We ran G0W0 from r2SCAN on ZnBa2As2 (space group Ibam, No. 72) (start: r²SCAN) and found that its smallest vertical quasi-particle gap at the G₀W₀ level with an r²SCAN reference is 1.53 eV and its minimum direct gap minus fundamental gap from G0W0 on top of r2SCAN is 0.15 eV.